DFT results

ordered Mg0.2Zn0.8S in R3m, No. 160 by LAK => computed band gap 3.3 eV
α-mercury sulfide by PBE+D3(BJ) => computed band gap 1.3 eV [experiment: band gap 2.1 eV (red form)]